| Crystal | Case | Theory | Remark | Result |
|---|---|---|---|---|
| (101) face of α-cristobalite (SiO2) bearing 4.9 single silanols (≡Si–OH) per square nanometre | reaction O-H* + SiCl4 + NMe3 → O-SiCl3* + NMe3·HCl (first ligand exchange), 1.63 nm² cell | HSE06-D3(BJ)//r²SCAN+rVV10 with a ωB97M-V cluster correction | not checked against measurements | co-adsorption energy of both molecules before reaction (negative if bound) -1.40 eV; reaction energy (from the separated reactants to the separated products) -1.17 eV; reaction energy (from the separated reactants to the adsorbed products, before desorption) -2.70 eV; desorption energy of the gaseous product 1.53 eV |
| amorphous Si3N4 surface with 4.3 F/nm² and 4.3 NH/nm² | etch step (*N)2(*NH)SiF + HF(g) + H2O(g) → (*N)(*NH)SiF2 + *NH + H2O(g) (HF breaking the Si-N back bond (to *N), with H2O as the proton's relay), at the Si that starts bonded to F at 1.59, N at 1.69, N at 1.80 and N at 1.84 Å, whose 1.80 Å bond breaks, 1.16 nm² cell | RPBE//r²SCAN+rVV10 | not checked against measurements; one patch of a glass that a learned potential made; one site of one small amorphous model; the surface is metastable, as it has a lower form | co-adsorption energy of both molecules before reaction (negative if bound) -0.61 eV; reaction energy (from the separated reactants to the separated products, at the best site found) -1.72 eV |